Fe2PVO7, (010)-oriented film, approximately 8 Å in thickness, {11-20}-oriented in the parent hexagonal frame, sulfur in place of the outermost oxygen by DFT (r2SCAN) -> net magnetization 0.73 μ_B/atom